Calculations on the Al_i defect in tetragonal Al3Ti [I4/mmm] (tetragonal D0_22-ordered, space group I4/mmm (No. 139)) with RPBE + dilute-defect thermodynamics (remark: not checked against measurements; a host atom left its site as it relaxed) yield a low-T effective defect formation energy, E_f^eff, for the on-stoichiometry crystal of 2.18 eV.